Simulation summary

PbSi4C5 in P3m1 | HSE06 | computed E_gap: 0.81 eV
Cu7Ga in Fm-3m | vdW-DF3-opt1 | isotropic aggregate VP: 5.132 km/s | vt (polycrystal): 2.558 km/s | Debye temperature from elastic constants: 376.6 K
Ni4In5Sn3 in P-43m | SCAN (remark: doubtful) | ΔE_mix vs. Fm-3m NiSn2 and Fm-3m NiIn2: -31.61 meV per atom
MgZn5TeSSe4 in Cm | r2SCAN | static dielectric constant ε0: 9.2